rev-vdW-DF2//r2SCAN+rVV10 gives the reaction SiH3(NSi2H6) → SiH2(NSi2H6)* + H* at a full inhibitor layer of butanethiol (bound by BuSH → C4H9S* + ½ H2; 6.1 per nm²), less one molecule per cell, on clean copper (111) surface (1.48 nm² cell) (remark: not checked against measurements) a ΔEr for forming the adsorbed products from the non-interacting reactants of 0.34 eV.
ωB97M-V//r2SCAN+rVV10 gives the reaction O-[C3H9Si]* + ZrCp(NMe2)3 → O-Zr(C5H5)(NMe2)2* + [C3H9Si]NMe2 (ZrCp(NMe2)3 = (cyclopentadienyl)tris(dimethylamido)zirconium) at a full inhibitor layer of (dimethylamino)trimethylsilane (bound by SiMe3(NMe2) + H* → SiC3H9* + C2H7N; 2.8 per nm²), less one molecule per cell, on amorphous SiO2 with 4.1 OH per nm² (1.45 nm² cell) (remark: not checked against measurements; one patch of a glass that a learned potential made; the slab has a lower form) a reaction energy to the fully separated products, referenced to the separated reactants of -0.01 eV.
r2SCAN+rVV10 predicts that the reaction [C6H5O3P]H* + Hf(NMe2)4 → [C6H5O3P]Hf(NMe2)3* + HNMe2 (Hf(NMe2)4 = tetrakis(dimethylamido)hafnium) at a full inhibitor layer of phenylphosphonic acid (bound by PhPO3H2 + OH* → PC6H5O3* + H* + H2O; 3.3 per nm²), less one molecule per cell, on amorphous HfO2 surface with an OH density of 6.7 nm⁻² (1.19 nm² cell) (remark: not checked against measurements; one patch of a glass that a learned potential made; the reference layer relaxed to a lower form) has a ΔEr for forming the adsorbed products from the non-interacting reactants of -2.10 eV and a reaction energy to the fully separated products, referenced to the separated reactants of -1.91 eV.
optB88-vdW//r2SCAN+rVV10 predicts that the reaction MoCl5 → MoCl4* + Cl* at a full inhibitor layer of aniline (bound by aniline → C6H6N* + ½ H2; 3.5 per nm²), less one molecule per cell, on 0.50 ML O/W(110) in the (2×1) phase (3-fold hollow sites) (1.70 nm² cell) (remark: not checked against measurements; a structure isn't fully relaxed; its electronic state is in doubt) has a ΔEr for forming the adsorbed products from the non-interacting reactants of -1.96 eV.
RPBE//r2SCAN+rVV10 predicts that the reaction C2H5S* → C2H5* + S* at a full inhibitor layer of diethyl sulfide (bound by Et2S → C2H5S* + C2H5*; 2.5 per nm²) on clean ruthenium (0001) surface (1.57 nm² cell) (remark: r2SCAN+rVV10 missed its lab check on layers' densities and losses; the products may lie far above their lowest places) has an E_rxn, adsorbed final state of 0.27 eV.
optB88-vdW//r2SCAN+rVV10 gives the reaction C2F3O2* + H2 → CF3COOH + H* at a full inhibitor layer of CF3COOH (bound by CF3COOH → C2O2F3* + ½ H2; 5.6 per nm²) on TiN (100), bare (1.78 nm² cell) (remark: r2SCAN+rVV10 missed its lab check on layers' densities and losses) a ΔEr for forming the adsorbed products from the non-interacting reactants of 1.58 eV, a reaction energy to the fully separated products, referenced to the separated reactants of 2.93 eV and a reaction energy for desorption of the gaseous product of 1.35 eV.
ωB97M-V//r2SCAN+rVV10 predicts that the reaction O-H* + RuO4 → O-RuO3(OH)* on hydroxylated rutile-type SnO2(110) with 4.7 μ1-OH and 4.7 μ2-OH per nm² (1.29 nm² cell) (remark: not checked against measurements; includes a surface proton's move; its electronic state is in doubt; sensitive to the slab's thickness; the product is barely a minimum) has a ΔEr for forming the adsorbed products from the non-interacting reactants of 0.75 eV.
HSE06-D3(BJ)//r2SCAN+rVV10 predicts that the reaction [C6H6N]* + WOCl4 → Cl* + [C6H6N]WOCl3 at a full inhibitor layer of aniline (bound by aniline + OH* → C6H6N* + H2O; 4.5 per nm²), less one molecule per cell, on amorphous Al2O3 surface with an OH density of 7.2 nm⁻² (1.11 nm² cell) (remark: not checked against measurements; one patch of a glass that a learned potential made; the slab has a lower form) has a reaction energy to the fully separated products, referenced to the separated reactants of -0.34 eV.
RPBE//r2SCAN+rVV10 gives the reaction C4H9S* → C4H9* + S* at a full inhibitor layer of butanethiol (bound by BuSH → C4H9S* + ½ H2; 5.9 per nm²) on clean molybdenum (110) surface (1.54 nm² cell) (remark: r2SCAN+rVV10 missed its lab check on layers' densities and losses; the products may lie far above their lowest places) an E_rxn, adsorbed final state of 0.16 eV.
optB88-vdW//r2SCAN+rVV10 gives the reaction MoCl5 → MoCl4* + Cl* at a full inhibitor layer of butanethiol (bound by BuSH → C4H9S* + H*; 4.4 per nm²), less one molecule per cell, on unpassivated (010)-oriented NiSi (Pnma axes, with b the smallest lattice constant) (1.13 nm² cell) (remark: not checked against measurements; the reference layer relaxed to a lower form; the slab has a lower form) a ΔEr for forming the adsorbed products from the non-interacting reactants of -1.62 eV.
HSE06-D3(BJ)//r2SCAN+rVV10 with a ωB97M-V cluster correction gives the reaction Ru(tmm)(CO)3 → Ru(tmm)(CO)2* + CO (Ru(tmm)(CO)3 = tricarbonyl(trimethylenemethane)ruthenium) on Cl/Si(100)-(2×1) at one Cl per dimer atom (1.18 nm² cell) (remark: not checked against measurements) a ΔEr for forming the adsorbed products from the non-interacting reactants of 0.88 eV, a reaction energy to the fully separated products, referenced to the separated reactants of 1.02 eV and a reaction energy for desorption of the gaseous product of 0.15 eV.
r2SCAN+rVV10 gives the reaction C2H3O2* + H2O → AcOH + OH* at a full inhibitor layer of acetic acid (bound by AcOH → C2H3O2* + ½ H2; 6.8 per nm²) on bare Co(0001) (1.47 nm² cell) (remark: this method missed its lab check on layers' densities and losses; other bonds change too) a reaction energy to the fully separated products, referenced to the separated reactants of 0.43 eV.
HSE06-D3(BJ)//r2SCAN+rVV10 predicts that the reaction Si-H* + HfCp(NMe2)3 → Si-Hf(C5H5)(NMe2)2* + HNMe2 (HfCp(NMe2)3 = (cyclopentadienyl)tris(dimethylamido)hafnium) on β-Si3N4(0001) with Si-H and NH surface densities of 6.0 and 6.0 nm⁻² (1.50 nm² cell) (remark: not checked against measurements) has a reaction energy to the fully separated products, referenced to the separated reactants of 0.47 eV.